DFT results

| formula | symmetry | system | theory | remark | result |
|---|---|---|---|---|---|
| Nb11W5 | Pm-3m, no. 221 | - | r2SCAN | - | bulk modulus B_0 213 GPa |
| As2TeSe6 | C2/m | - | r2SCAN+rVV10 | - | V/N 24.3 Å3/atom |
| pyrite-type MgTe2 | Pa-3 | - | DD-r2SCANH with spin-orbit coupling | - | bandgap difference (lowest direct − fundamental, DD-r2SCANH) 0.00 eV |
| Ni3Ga | Pm-3m | - | r2SCAN with the RPA's correction | - | RPA-corrected average energy of a set of vacancies 1.62 eV |
| InTa7O19 | P-6c2, no. 188 | - | r2SCAN | - | calculated direct band gap 2.66 eV |
| stannite CuZn2GaSe4 | - | - | r2SCAN+rVV10 | - | modulus of elasticity in shear 31 GPa; tensile modulus 81 GPa |
| TaI2Cl2 | Immm, no. 71 | - | r2SCAN+rVV10 | - | density 5.56 g/cc; ΔE vs. competing phases -12 meV atom⁻¹; E_coh per atom 3.84 eV atom⁻¹ |
| La2Al2Sn | P4/mbm, no. 127 | (201) surface | r2SCAN | on (201), N next to La, H to Al and La | r²SCAN barrier height ΔE‡ for dissociating adsorbed NH3 0.82 eV; transition-state (TS) energy for NH3 splitting at the r2SCAN level -0.057 eV; E_FS(NH3 dissociation, adjacent fragments, r²SCAN) -1.55 eV |
| La4PtSe3 | Cmmm | - | r2SCAN+rVV10 | - | modulus of elasticity in shear 32 GPa; tensile modulus 84 GPa |
| Y2Ir3Si4 | Cmce, no. 64 | - | r2SCAN | - | elongation of the Wulff polyhedron 1.04; Wulff shape flatness 1.1; Wulff area ratio A_{hkl}/A_total for the dominant form 27 %; surface energy weighted by Wulff facet area fractions 1.616 J/m^2; formation energy at a particle size of 5 nm -0.794 eV atom⁻¹; equilibrium crystal shape (ECS) sphericity Ψ 0.97 |
| LiYb2Cl5 | C2/c, no. 15 | - | r2SCAN+rVV10 | - | bulk modulus B_0 44 GPa |
| Tb3WO6(BO3) | P63, no. 173 | - | r2SCAN | - | depth of the electron polaron state below the conduction band minimum 1.38 eV; electron self-trapping energy 0.55 eV |
| Ca2Cu12Zn5 | R-3m, no. 166 | - | r2SCAN | - | V/N 14.1 Å3/atom |
| SmPt4Al6 | P-6m2, no. 187 | (20-21) surface | r2SCAN | - | surface energy 1.47 J/m^2 |
| Ag2HgGeSe2S2 | C2, no. 5 | - | HSE06 | - | calculated E_gap 1.08 eV |
| CuHg2GaS4 | I-4, no. 82 | - | r2SCAN | - | V/N 22.0 Å3/atom |